Computed values

1. GaN(10-10) clean surface, reaction Mg(C5H5)2(g) → MgC5H5* + C5H5* (dissociative adsorption; MgC5H5 goes to the N atom and C5H5 to the Ga atom) at two top atoms that surface each other across a trough (bare Ga and bare N), A = 1.32 nm² per surface cell: ωB97M-V//r2SCAN+rVV10 (remark: not checked against measurements) reaction energy (from the separated reactants to the product) -2.56 eV
2. the reaction CH3C(C)OH* + O* → CH3C(C)O* + OH* on Ru(0001): RPBE//rev-vdW-DF2 (remark: not checked against measurements) reaction energy (each species adsorbed separately) 0.68 eV
3. RhCl* + H* -> Rh* + HCl* on rhodium(111): RPBE//rev-vdW-DF2 (remark: this method puts whole depositions too far uphill) reaction energy (each species adsorbed separately) 1.36 eV
4. the reaction BH3* → BH2* + H* on Mo(110) precovered with 6.2 Br per nm², 1.12 nm² cell: r2SCAN+rVV10//rev-vdW-DF2 (remark: not checked against measurements) reaction energy (each species adsorbed separately) -0.38 eV